* monoclinic SrAl4O7 (C2/c): the study of doping limits (r2SCAN, against HSE06's band edges) n-type doping limit below the conduction-band bottom -0.48 eV, p-type doping limit above the valence-band top 0.42 eV